First-principles data

Compound  Space group  Case  Theory  Cleavage energy [J/m²]
Sn₄Se₃S₅  Cm, #8  two-dimensional (2D) nanosheet, 1 layer  PBE+D3(BJ)  0.33
Al2SeS  R3m  sheet, 3 layers  PBEsol+D3  0.32
1T-TiTe₂  -  two-dimensional (2D) nanosheet, 4 layers  PBE+D3(BJ)  0.69
In₂Te₅  Cmc2₁, #36  two-dimensional (2D) nanosheet, 1 layer  PBE+D3(BJ)  0.39
beta-GaS  P63/mmc  sheet, 3 layers  PBE+D3(BJ)  0.29
1T-SnSe₂  -  two-dimensional (2D) nanosheet, 1 layer  LDA  0.22
WMoTe4  Pmn21  sheet, 2 layers  PBE+D3(BJ)  0.59
Sb₂Te₃  R-3m, #166  two-dimensional (2D) nanosheet, 2 layers  PET-MAD-S 1.6+D3(BJ) (machine-learned potential)  0.37